Calculated properties

We ran r2SCAN on HSE06 geometries on the Sr$_\text{Zr}$–Nb$_\text{Zr}$ complex in monoclinic O$_2$Zr (charge -2, spin 1/2, about C1 symmetry, nucleus: Sr with 7 O at 2.29 to 2.48 Å, part of the defect, 3.34 Å from the atom with the most spin) (remark: the isotropic part lacks core polarization) and found that its isotropic hyperfine interaction constant A$_{iso}$ for ⁸⁷Sr is -0.01 MHz and its dipolar hyperfine coupling constant T of ⁸⁷Sr (A∥ = a$_{iso}$ + 2T) is -0.11 MHz.
We ran PBEsol on HSE06 geometries on the Ir$_\text{Ti}$ defect in antiferrodistortive O$_3$SrTi (charge +2, spin 3/2, about C1 symmetry, nucleus: Sr with 12 O at 2.66 to 2.83 Å, 3.37 Å from the atom with the most spin) (remark: some of the distortion may be the host's own; the isotropic part lacks core polarization) and found that its isotropic hyperfine interaction constant A$_{iso}$ for ⁸⁷Sr is -1.33 MHz and its dipolar hyperfine coupling constant T of ⁸⁷Sr (A∥ = a$_{iso}$ + 2T) is -0.20 MHz.